{"compound": "(100) Fe3Sn4 surface", "space_group": "C2/m", "method": "RPBE", "E_surf [J m-2]": 0.88}
{"compound": "Tl6SnBr8", "space_group": "R-3", "system": "(10-14) surface", "method": "r2SCAN+rVV10", "E_surf [J m-2]": 0.23}
{"compound": "(111) VFe4 surface", "space_group": "Fmmm", "method": "r2SCAN", "E_surf [J m-2]": 2.71}
{"compound": "(111) HfNbB3 surface", "space_group": "Cmcm", "method": "r2SCAN", "E_surf [J m-2]": 3.12}
{"compound": "(021) Pt3Cd surface", "space_group": "Cmmm", "method": "r2SCAN", "E_surf [J m-2]": 1.35}
{"compound": "Sc2Mn3Ir", "space_group": "C2/m", "system": "(100) surface", "method": "r2SCAN", "E_surf [J m-2]": 1.88}
{"compound": "CuCrP2Se6", "space_group": "C2", "system": "(001) surface", "method": "r2SCAN+rVV10", "E_surf [J m-2]": 0.15}
{"compound": "(100) SrAl2Te4 surface", "space_group": "I422", "method": "r2SCAN+rVV10", "E_surf [J m-2]": 0.30}